DFT results

We ran DFT-LDA on Ba1 Pb1 Se2 [R-3m] and found that its conduction-band effective mass is 0.22 m_e.

We ran optPBE-vdW on Ag1 Ga1 Mg2 Te4 [I-42m] and found that its conduction-band effective mass is 0.12 m_e.

When Al1 N6 Sc5 [P2/m] is calculated with r2SCAN meta-GGA (remark: doubtful), the conduction-band effective mass is 0.26 m_e.

When Cd2HgAsI3 [Pm] is calculated with r2SCAN meta-GGA, the conduction-band effective mass is 0.17 m_e.

We ran HLE17 on Ba1 Hf1 O8 Sb2 [C2/m] and found that its conduction-band effective mass is 0.65 m_e.

When Ga3 S2 Se1 [P-1] is calculated with r2SCAN+D3(BJ) (remark: doubtful), the conduction-band effective mass is 0.19 m_e.

We ran AM05 on Ga2 O5 Zn2 [R3m] and found that its conduction-band effective mass is 0.20 m_e.

We ran TASK on H4 S1 Se3 Sr2 [Cm] and found that its conduction-band effective mass is 0.73 m_e.

We ran LMBJ on CaIn2S4 [Cccm] and found that its conduction-band effective mass is 0.38 m_e.

When As2 Ba3 N8 O6 P4 [P-1] is calculated with MGGAC, the conduction-band effective mass is 0.68 m_e.

When Na2SnCl5F [Cm] is calculated with r2SCAN+D3(BJ)-ATM, the conduction-band effective mass is 0.64 m_e.

When Ba1 Cu2 S3 Se1 Ti1 [P1] is calculated with DFT (PBEsol) (remark: doubtful), the conduction-band effective mass is 1.14 m_e.

We ran optB88-vdW on Ga2 O7 Si2 [C2/m] and found that its conduction-band effective mass is 0.36 m_e.

When AgZnPO4 [I-4] is calculated with r2SCAN+D3(BJ), the conduction-band effective mass is 0.44 m_e.

We ran LDA+U on Ca2 Mg1 O3 [P-3m1] and found that its conduction-band effective mass is 0.65 m_e.

When Al1 Ga1 Mg1 S1 Se2 Te1 [P1] is calculated with DFT (PBEsol), the conduction-band effective mass is 0.23 m_e.

We ran DFT (PBEsol) on As1 In3 P2 [P63mc] (remark: doubtful: the gap is so narrow that the bands may be inverted) and found that its conduction-band effective mass is 0.02 m_e.

When Mg3 Mn1 Se4 [P-42m] is calculated with r2SCAN meta-GGA, the conduction-band effective mass is 0.30 m_e.

We ran MS2 on F4 K2 Pt1 [P4/mmm] (remark: doubtful) and found that its conduction-band effective mass is 2.01 m_e.

When Hf1 K2 Na2 Te4 [C222] is calculated with MS0, the conduction-band effective mass is 1.19 m_e.

We ran r2SCAN+rVV10 on Br3 Cl3 K2 Te1 [Cm] (remark: doubtful) and found that its conduction-band effective mass is 0.65 m_e.

We ran MS1 on Al2 B2 Ga1 N5 [Cm] (remark: doubtful) and found that its conduction-band effective mass is 0.42 m_e.

When Ca2 O3 V1 [Immm] is calculated with r2SCAN meta-GGA (remark: doubtful), the conduction-band effective mass is 1.45 m_e.

We ran rMGGAC on Br1 Cl5 Cs2 Zr1 [Cm] (remark: doubtful) and found that its conduction-band effective mass is 2.96 m_e.

When Ag1 Bi1 Br6 Cs2 [Fm-3m] is calculated with r2SCAN meta-GGA, the conduction-band effective mass is 0.29 m_e.

When K2Y2SeS3 [Cm] is calculated with r2SCAN meta-GGA (remark: doubtful), the conduction-band effective mass is 0.69 m_e.

When Ba2MgTe2I2 [I4/mmm] is calculated with TASK, the conduction-band effective mass is 0.43 m_e.

When Hf1 S6 Sn1 Zr1 [P312] is calculated with r2SCAN+D3(BJ), the conduction-band effective mass is 0.54 m_e.

When MoSnS4 [I-4] is calculated with DFT (PBEsol) (remark: doubtful: the gap is so narrow that the bands may be inverted), the conduction-band effective mass is 0.46 m_e.

When NaGeNO [Pmmn] is calculated with r2SCAN meta-GGA, the conduction-band effective mass is 0.25 m_e.

When Li4CaP2 [R-3m] is calculated with DFT (PBEsol), the conduction-band effective mass is 0.42 m_e.

When Pb3 S4 Sr1 [Cmmm] is calculated with HLE17 (remark: doubtful), the conduction-band effective mass is 0.25 m_e.